| formula | space group | theory | net magnetization [μB per atom] |
|---|---|---|---|
| Cu2GaBO4 | I-4, No. 82 | HSEsol | 0.00 |
| CoP3 skutterudite | - | r²SCANh | 0.00 |
| Zn2Ga | I4/mmm | r²SCAN+rVV10 | 0.00 |
| HgCd2TeSe2 | Cmc21, No. 36 | r²SCAN+rVV10 | 0.00 |